SevenNet-0 (machine-learned potential) predicts that ZrRuCoSi₂ (zirconium ruthenium cobalt silicide) (space group I4̄m2) has a single-crystal elastic constant C44 of 46.36 GPa, a Poisson's ratio (Hill) of 0.374, a polycrystalline longitudinal elastic wave velocity vl of 5.932 km/s, a transverse acoustic velocity vT in polycrystalline form of 2.661 km/s and a Debye temperature from elastic wave velocities of 364.9 K.
PET-OMat-S (machine-learned potential) predicts that Cd1 Hg1 Se1 Te1 (space group P3m1) has a single-crystal elastic constant C44 of 11.99 GPa, a Poisson's ratio (Hill) of 0.338, a polycrystalline longitudinal elastic wave velocity vl of 2.935 km/s, a transverse acoustic velocity vT in polycrystalline form of 1.451 km/s and a Debye temperature from elastic wave velocities of 150.4 K.
PET-OMat-S (machine-learned potential) gives TaZr₃Ti₂N₆ (tantalum zirconium titanium nitride) (space group P3̄m1) a single-crystal elastic constant C44 of 162.9 GPa, a Poisson's ratio (Hill) of 0.289, a polycrystalline longitudinal elastic wave velocity vl of 7.365 km/s, a transverse acoustic velocity vT in polycrystalline form of 4.013 km/s and a Debye temperature from elastic wave velocities of 597.9 K.
PET-OMat-S (machine-learned potential) predicts that Ti₂Pt₃ intermetallic (space group I4/mmm) has a single-crystal elastic constant C44 of 80.54 GPa, a Poisson's ratio (Hill) of 0.341, a polycrystalline longitudinal elastic wave velocity vl of 4.333 km/s, a transverse acoustic velocity vT in polycrystalline form of 2.127 km/s and a Debye temperature from elastic wave velocities of 285.0 K.
SevenNet-l3i5 (machine-learned potential) predicts that CuHg₂GaSe₄ (copper mercury gallium selenide) (space group I4̄) has a single-crystal elastic constant C44 of 23.01 GPa, a Poisson's ratio (Hill) of 0.350, a polycrystalline longitudinal elastic wave velocity vl of 3.292 km/s, a transverse acoustic velocity vT in polycrystalline form of 1.579 km/s and a Debye temperature from elastic wave velocities of 177.4 K.
PET-OMat-S (machine-learned potential) gives Ga4Al2Sb3As3 (space group P-4m2) a single-crystal elastic constant C44 of 41.86 GPa, a Poisson's ratio (Hill) of 0.240, an empirically estimated Vickers hardness of 5.015 GPa, a polycrystalline longitudinal elastic wave velocity vl of 4.517 km/s, a transverse acoustic velocity vT in polycrystalline form of 2.642 km/s and a Debye temperature from elastic wave velocities of 291.3 K.
PBEsol gives Al1 As2 In5 Sb4 (space group P3m1) a single-crystal elastic constant C44 of 18.15 GPa, a Poisson's ratio (Hill) of 0.303, an empirically estimated Vickers hardness of 3.215 GPa, a polycrystalline longitudinal elastic wave velocity vl of 3.722 km/s, a transverse acoustic velocity vT in polycrystalline form of 1.978 km/s and a Debye temperature from elastic wave velocities of 208.4 K.
PBEsol predicts that Ti2TaAl (space group Fm-3m) has a single-crystal elastic constant C44 of 81.21 GPa, an isotropically averaged Drude plasma energy of 4.233 eV, a ρ × λ (directional average) of 9.492 10⁻¹⁶ Ω m², a Poisson's ratio (Hill) of 0.327, a polycrystalline longitudinal elastic wave velocity vl of 5.332 km/s and a transverse acoustic velocity vT in polycrystalline form of 2.701 km/s.
MACE-MPA-0 (machine-learned potential) gives Ti₄Al₃ intermetallic (space group P6/mmm) a single-crystal elastic constant C44 of 52.94 GPa, a Poisson's ratio (Hill) of 0.301, a polycrystalline longitudinal elastic wave velocity vl of 7.097 km/s, a transverse acoustic velocity vT in polycrystalline form of 3.785 km/s and a Debye temperature from elastic wave velocities of 495.3 K.
PET-OMAD-S+D3(BJ) (machine-learned potential) predicts that ZrSnPtS₆ (zirconium tin platinum sulfide) (space group P3m1) (remark: doubtful: it relaxed to a cell whose proportions differ from the given one's by over 8%) has a single-crystal elastic constant C44 of 23.64 GPa and a Poisson's ratio (Hill) of 0.254.
SevenNet-l3i5 (machine-learned potential) gives C2 Si1 Ta1 (space group P6₃mc) a single-crystal elastic constant C44 of 43.55 GPa, a Poisson's ratio (Hill) of 0.337, a polycrystalline longitudinal elastic wave velocity vl of 5.919 km/s, a transverse acoustic velocity vT in polycrystalline form of 2.938 km/s and a Debye temperature from elastic wave velocities of 423.5 K.
PET-OMAD-S (machine-learned potential) predicts that Ba₃CaMg₂ intermetallic (space group P4/mmm) has a single-crystal elastic constant C44 of 14.17 GPa, a Poisson's ratio (Hill) of 0.246, a polycrystalline longitudinal elastic wave velocity vl of 2.813 km/s, a transverse acoustic velocity vT in polycrystalline form of 1.633 km/s and a Debye temperature from elastic wave velocities of 154.5 K.